AlGa2BAs4 (space group Pm, no. 6) by PET-OMat-S+D3(BJ) (machine-learned potential) => ΔE_f -0.13 eV/atom